According to r²SCAN, RuRh4Ni5 (P3m1) (+2.25% biaxial strain in the (0001) plane, other dimensions held) has a mean nearest-neighbour distance of 2.553 Å, a min. Ru–1NN distance of 2.533 Å and a maximum distance from Ru to its first-shell neighbors of 2.694 Å.